Calculated properties

formula & symmetry & case & theory & remark & specific surface energy [J/m2] \\
\hline
PtSbSe(11-20) slab & #156 & 15.5 Å film & BEEF-vdW & doubtful: it includes the strain energy of another functional's geometry & 0.65 \\
Nb2VAu2(001) slab & #139 & 7.6 Å film & r2SCAN & - & 1.60 \\
α-AgAlO2(10-10) slab & - & 6.7 Å film & PBEsol & - & 2.49 \\
Rh3Sn(10-10) slab & #194 & 9.6 Å film & PBEsol & - & 1.59 \\
La2ScGe2(100) slab & #127 & 14.9 Å film & PET-OMat-S (machine-learned potential) & - & 1.08 \\
CrIr3(311) slab & #221 & 3.4 Å film & PET-OMat-S (machine-learned potential) & - & 2.89 \\
SrNiAl2(110) slab & #63 & 7.7 Å film & r2SCAN & - & 1.13 \\
TiV6Mo5(010) slab & #65 & 19.4 Å film & PBEsol & - & 2.85 \\